| formula | symmetry | case | method | remark | result |
|---|---|---|---|---|---|
| NiAl | Pm-3m | under uniaxial tension along [100], all other stress components relaxed | r2SCAN | past the first instability in r2SCAN | interatomic distance for the most elongated Ni–Ni neighbor pair under 40% tensile strain 4.005 Å; interatomic distance for the most elongated Ni–Ni neighbor pair under 42.5% tensile strain 4.076 Å; interatomic distance for the most elongated Ni–Ni neighbor pair under 45% tensile strain 4.148 Å; interatomic distance for the most elongated Ni–Ni neighbor pair under 47.5% tensile strain 4.219 Å; interatomic distance for the most elongated Ni–Ni neighbor pair under 50% tensile strain 4.291 Å; interatomic distance for the most elongated Ni–Ni neighbor pair under 52.5% tensile strain 4.362 Å |
| NiSi | Pnma | MnP prototype, b < a < c setting, pure shear stress on (101) along [010], other strains free to relax | r2SCAN | - | Ni–Ni distance for the most elongated Ni–Ni neighbor pair under 0% shear strain 2.686 Å; Ni–Ni distance for the most elongated Ni–Ni neighbor pair under 1.4% shear strain 2.703 Å; Ni–Ni distance for the most elongated Ni–Ni neighbor pair under 3.5% shear strain 2.731 Å; Ni–Ni distance for the most elongated Ni–Ni neighbor pair under 7% shear strain 2.791 Å; Ni–Ni distance for the most elongated Ni–Ni neighbor pair under 8.8% shear strain 2.830 Å; Ni–Ni distance for the most elongated Ni–Ni neighbor pair under 10.5% shear strain 2.880 Å |
| Ni | Fm-3m | in shear on (110) along [1-10], other stresses relaxed | PBEsol | - | Ni–Ni distance for the most elongated Ni–Ni neighbor pair under 0% shear strain 2.450 Å; Ni–Ni distance for the most elongated Ni–Ni neighbor pair under 1.4% shear strain 2.459 Å; Ni–Ni distance for the most elongated Ni–Ni neighbor pair under 3.5% shear strain 2.473 Å; Ni–Ni distance for the most elongated Ni–Ni neighbor pair under 7% shear strain 2.500 Å; Ni–Ni distance for the most elongated Ni–Ni neighbor pair under 10.5% shear strain 2.528 Å; Ni–Ni distance for the most elongated Ni–Ni neighbor pair under 14% shear strain 2.559 Å |